Computed values

r²SCAN predicts that Sr2Ir3CuAs4 (P-4m2) has an Ir–As nearest-neighbor distance of 2.47 angstrom, a Cu–As nearest-neighbor distance of 2.54 angstrom and a Sr–As nearest-neighbor distance of 3.27 angstrom.

r²SCAN predicts that Au₄LaPd₈ (I4/mmm) has a Pd–Au nearest-neighbor distance of 2.68 angstrom, a distance between nearest palladium atoms of 2.74 angstrom and a La–Pd nearest-neighbor distance of 3.23 angstrom.

r²SCAN gives Ba₂GdO₆Ru (Fm3̄m) a Ru–O nearest-neighbor distance of 1.95 angstrom, a Gd–O nearest-neighbor distance of 2.25 angstrom and a Ba–O nearest-neighbor distance of 2.98 angstrom.

r2SCAN+rVV10 gives orthorhombic copper germanate a Ge–O nearest-neighbor distance of 1.75 angstrom and a Cu–O nearest-neighbor distance of 1.93 angstrom.

r2SCAN+rVV10 gives Rb₃Se₂TaTe₂ (Fmm2) a Ta–Se nearest-neighbor distance of 2.38 angstrom, a Ta–Te nearest-neighbor distance of 2.65 angstrom and a Rb–Se nearest-neighbor distance of 3.39 angstrom.

r²SCAN predicts that IrPdZr₂ (Amm2) has a Zr–Ir nearest-neighbor distance of 2.75 angstrom and a Zr–Pd nearest-neighbor distance of 2.78 angstrom.

r2SCAN+U predicts that F₆FrPu (R3̄) has a Pu–F nearest-neighbor distance of 2.06 angstrom and a Fr–F nearest-neighbor distance of 3.17 angstrom.

r²SCAN gives Al₃IrY₄ (Pmm2) an Ir–Al nearest-neighbor distance of 2.61 angstrom, a distance between nearest aluminum atoms of 2.67 angstrom, an Y–Ir nearest-neighbor distance of 2.92 angstrom and an Y–Al nearest-neighbor distance of 3.00 angstrom.

r²SCAN gives Ba₂Ge₂Sr (P4/mbm) a distance between nearest germanium atoms of 2.54 angstrom, a Sr–Ge nearest-neighbor distance of 3.40 angstrom and a Ba–Ge nearest-neighbor distance of 3.48 angstrom.

r²SCAN gives AuLi₂O₂V (P3̄m1) a Li–O nearest-neighbor distance of 1.97 angstrom, a V–O nearest-neighbor distance of 2.01 angstrom and a Li–Au nearest-neighbor distance of 2.70 angstrom.

r2SCAN+rVV10 predicts that BiIn₄Se₈Sn (R3m) has an In–Se nearest-neighbor distance of 2.70 angstrom, a Sn–Se nearest-neighbor distance of 2.76 angstrom and a Bi–Se nearest-neighbor distance of 2.92 angstrom.

r²SCAN predicts that Al₂HfPd₃ (P3̄m1) has a Pd–Al nearest-neighbor distance of 2.56 angstrom and a Hf–Pd nearest-neighbor distance of 2.74 angstrom.

r²SCAN gives AgAs₂LiRa (I4̄m2) a distance between nearest arsenic atoms of 2.58 angstrom, an Ag–As nearest-neighbor distance of 2.73 angstrom, a Li–As nearest-neighbor distance of 2.73 angstrom and a Ra–As nearest-neighbor distance of 3.55 angstrom.

r²SCAN predicts that Y3Mg3Pt2Ga (P-62m) has a Mg–Ga nearest-neighbor distance of 2.76 angstrom, a Mg–Pt nearest-neighbor distance of 2.83 angstrom and an Y–Pt nearest-neighbor distance of 3.02 angstrom.

r²SCAN gives ScSnV (P4/nmm) a V–Sn nearest-neighbor distance of 2.81 angstrom and a Sc–Sn nearest-neighbor distance of 2.93 angstrom.

r²SCAN gives Cs₃O₇RbV₂ (C2/m) a V–O nearest-neighbor distance of 1.68 angstrom, a Rb–O nearest-neighbor distance of 2.90 angstrom and a Cs–O nearest-neighbor distance of 2.93 angstrom.